With r²SCAN+rVV10, we obtain for an isolated sheet of MgGe$_2$I$_6$ (C2/m) (2-layer stack) an ionization energy of 5.95 eV.
With r2SCAN, we obtain for a (001) slab of low-temperature orthorhombic NaCN (Pmmn) (4.9 Å thin film) an ionization energy of 7.43 eV.
With r2SCAN, we obtain for a (11-20) slab of Na$_2$CdSTe (P3m1) (6.8 Å thin film) an ionization energy of 5.00 eV.
With PBEsol, we obtain for a (010) slab of Sc$_3$Ga$_2$N$_5$ (Immm) (8.9 Å thin film) an ionization energy of 4.17 eV.
With SOGGA, we obtain for an isolated sheet of UO$_2$F$_2$ (R-3m) (3-layer stack) an ionization energy of 8.61 eV.
Calculations on a (100) slab of Al$_3$PAs$_2$ (I-4m2) (4.0 Å thin film) with LDA yield an ionization energy of 5.87 eV.
With HSE06, we obtain for an isolated sheet of V$_2$Se$_3$ (remark: doubtful: the k-points may have missed a band edge, or a crossing of bands) an ionization energy of 5.21 eV.
With PBEsol, we obtain for a (11-20) slab of CdSnAsSb (R3m) (4.4 Å thin film) an ionization energy of 5.01 eV.
Calculations on a (001) slab of YAgSnTe$_3$ (P2$_1$/m) (9.4 Å thin film) with LDA yield an ionization energy of 5.47 eV.
With HSE06+D3, we obtain for a sheet of ZrPt2Se5Te (Cm) (3 layers) (remark: doubtful) an ionization energy of 5.16 eV.
With optB88-vdW, we obtain for the (11-20) surface of RbSnInCl6 (P312) (7.0 Å film) an ionization energy of 6.92 eV.
Calculations on a (11-20) slab of KMgSbCl$_6$ (P312) (10.0 Å thin film) with HSE06 yield an ionization energy of 7.60 eV.
Calculations on an isolated sheet of HfPt$_3$Se$_8$ with PBEsol yield an ionization energy of 5.24 eV.
Calculations on a (001) slab of cotunnite PbCl$_2$ (10.0 Å thin film) with TPSS yield an ionization energy of 7.17 eV.
With r2SCAN, we obtain for a (11-20) slab of InAl$_3$As$_2$Sb$_2$ (P3m1) (4.2 Å thin film) an ionization energy of 5.60 eV.
With HSE06, we obtain for a (11-20) slab of MgCdZn$_2$Te$_4$ (P3m1) (8.8 Å thin film) an ionization energy of 6.06 eV.
Calculations on a (100) surface slab of Cd$_3$Zn$_2$S$_5$ (approximately 8 Å thick, {110} in cubic notation, with tellurium replacing the outermost sulfur) with LDA yield an ionization energy of 5.05 eV.
Calculations on a (100) slab of Sr$_5$S$_4$Se (C2/m) (18.4 Å thin film) with HSE06 yield an ionization energy of 4.01 eV.
Calculations on a (10-10) slab of KRhSe$_2$ (P-3m1) (16.5 Å thin film) with optB88-vdW yield an ionization energy of 3.05 eV.
Calculations on a (100) slab of CsKS (P4/nmm) (15.1 Å thin film) with r²SCAN+D3(BJ) yield an ionization energy of 3.04 eV.
Calculations on a (100) slab of SrTe$_2$ (I4/mcm) (6.9 Å thin film) with N12-SX yield an ionization energy of 5.47 eV.
Calculations on a (0001) slab of YLuO$_3$ (R-3) (9.9 Å thin film) with HISS yield an ionization energy of 4.94 eV.
Calculations on a (11-20) slab of Ca$_2$LaBiO$_6$ (R-3) (6.0 Å thin film) with HSE06 yield an ionization energy of 6.57 eV.
Calculations on a (001) slab of LiMgCl$_2$Br (P2$_1$/m) (9.0 Å thin film) with r2SCAN yield an ionization energy of 8.12 eV.
Calculations on a (11-20) slab of RuCoPbO$_6$ (P312) (5.0 Å thin film) with HSEsol (remark: doubtful: this k-mesh is coarse for a metal) yield an ionization energy of 7.16 eV.
With HSE06, we obtain for a (100) slab of YAgSe$_2$ (P-42$_1$m) (13.2 Å thin film) an ionization energy of 6.44 eV.
With HISS, we obtain for a (11-20) slab of Ra$_2$AsI (R-3m) (4.9 Å thin film) an ionization energy of 3.42 eV.
With HSE06, we obtain for a (001) slab of Y$_2$Te$_3$ (Fddd) (19.3 Å thin film) an ionization energy of 5.35 eV.
With LDA, we obtain for a (010) slab of Sr$_4$O$_3$F$_2$ (C2/m) (3.6 Å thin film) an ionization energy of 3.24 eV.
With HSE03, we obtain for a (100) slab of Cd$_4$ZnS$_4$Te (Imm2) (8.3 Å thin film) an ionization energy of 5.48 eV.
With PBEsol, we obtain for a (101) slab of Rb$_2$PoCl$_6$ (I4/m) (6.0 Å thin film) an ionization energy of 6.78 eV.
With PBEsol, we obtain for a (11-20) slab of Cs$_2$Y$_2$S$_3$Te (P3m1) (6.2 Å thin film) an ionization energy of 3.74 eV.